We ran MACE-MPA-0 (machine-learned potential) on the (11-20) face of Ni2PdPt (space group R-3m, rhombohedral) (6.6 Å thick) and found that its surface energy σ is 1.95 J m⁻².

When the (11-20) face of lanthanum iron oxide (space group R-3c, rhombohedral) (8.2 Å thick) is calculated with PET-OMat-S (machine-learned potential), the surface energy σ is 0.86 J m⁻².

We ran r2SCAN+SOC on the (10-10) face of RhScAs (space group P-62m, hexagonal) (11.4 Å thick) (remark: doubtful: it includes the strain energy of another functional's geometry) and found that its surface energy σ is 1.65 J m⁻².

When the (0001) surface of RuNi2Cu2 (space group R-3m) (10.2 Å film) is calculated with vdW-DF3-opt1 (remark: doubtful: it includes the strain energy of another functional's geometry), the surface energy σ is 1.68 J m⁻².

We ran DFT (PBEsol) on the (010) face of ytterbium(III) fluoride (space group Pnma, orthorhombic) (13.5 Å thick) and found that its surface energy σ is 0.46 J m⁻².

We ran r2SCAN+SOC on the (100) face of AlIr2TiY (space group I-4m2, tetragonal) (8.0 Å thick) and found that its surface energy σ is 1.77 J m⁻².

We ran DFT-LDA on the (0001) surface of Ru2Co (space group P-3m1) (12.6 Å film) (remark: doubtful) and found that its surface energy σ is 2.95 J m⁻².

We ran DFT (r2SCAN) on the (010) face of Ag2GeSSe2 (space group Cmc2_1, orthorhombic) (3.6 Å thick) and found that its surface energy σ is 0.23 J m⁻².